{"compound": "Nb₂S₂SeTe", "space_group": "P3m1", "system": "P3m1 order with 31% unlike pairs", "method": "DFT-PBEsol", "remark": "doubtful: it includes the strain energy of another functional's geometry", "ΔE relative to the P3m1 ordered structure (23% unlike pairs) [meV per atom]": -17.25}